Simulation summary

1. Cs₂Cu(SeO₄)₂ in P1̄: r2SCAN+U ⟨V_Bader⟩(Cs) 37.6 Å^3, ⟨V_Bader⟩(Cu) 12.6 Å^3, ⟨V_Bader⟩(Se) 8.4 Å^3, ⟨V_Bader⟩(O) 17.7 Å^3